According to r²SCAN+rVV10, a Mn atom (in HMnO; bonded to O, and to 2 O of the surface) of the adsorbed product of the step O-Mn(EtCp)* + H2O → O-Mn(OH)* + EtCpH (earlier: Mn(EtCp)2 binds at O-H and loses EtCp as EtCpH) on (101) face of alpha-cristobalite SiO$_2$ carrying 4.9 hydroxyls per square nanometre as single silanols (areal coverage of 0.61 per square nanometer) (remark: the product may have lower forms) has a bond length Mn-O of 1.90 Å, a shortest bond length Mn-O (to the surface) of 1.87 Å, a longest bond length Mn-O (to the surface) of 2.24 Å and a height above the adsorbate-free surface's top heavy atom of 0.4 Å.